Q: What does r2SCAN on HSE06 geometries give for the silicon–vacancy complex (SiC–VC) in diamond (C) (charge +1, spin 1/2, about C2h symmetry, nucleus: C with 4 C at 1.53 to 1.54 Å, 2.46 Å from the atom with the most spin, mean of 4 alike) (remark: in a test radical the isotropic part was over 25% off the all-electron value)?
A: The ¹³C Fermi contact term a is 8.01 MHz and the axial component b of the carbon-13 hyperfine tensor (A∥ = a + 2b) is 2.85 MHz.

Q: What does r2SCAN on HSE06 geometries give for Al on Si's site next to O on C's site in 4H-SiC in P63mc (4H polytype, charge 0, spin 1/2, on the hexagonal site of C and the quasi-cubic site of Si, about C1 symmetry, nucleus: C with 4 Si at 1.85 to 1.88 Å, 1.85 Å from the atom with the most spin) (remark: in a test radical the isotropic part was over 25% off the all-electron value)?
A: The ¹³C Fermi contact term a is 6.87 MHz and the axial component b of the carbon-13 hyperfine tensor (A∥ = a + 2b) is 3.73 MHz.